Calculated properties

Boltzmann transport at a constant relaxation time (r2SCAN's bands fitted to HSE06's, with spin-orbit coupling) run on cubic perovskite cesium cadmium tribromide (space group Pm3̄m), temperature: 600, bands: hse06, doping: 21 finished: peak thermoelectric power factor (PF) for holes at 600 K with a constant relaxation time of 10 fs = 50.0 μW/(cm K²), maximum p-type power factor along the best axis at 600 K (τ = 10 fs) = 50.0 μW/(cm K²), thermoelectric power factor (PF) anisotropy ratio, best/worst axis, with hole doping optimised for the best axis (T = 600 K) = 1.0
Boltzmann transport at a constant relaxation time (r2SCAN's bands fitted to HSE06's, with spin-orbit coupling) run on CsMgBr3 (space group Pm-3m), temperature: 600, bands: hse06, doping: 21 finished: peak thermoelectric power factor (PF) for holes at 600 K with a constant relaxation time of 10 fs = 39.6 μW/(cm K²), maximum p-type power factor along the best axis at 600 K (τ = 10 fs) = 39.6 μW/(cm K²), thermoelectric power factor (PF) anisotropy ratio, best/worst axis, with hole doping optimised for the best axis (T = 600 K) = 1.0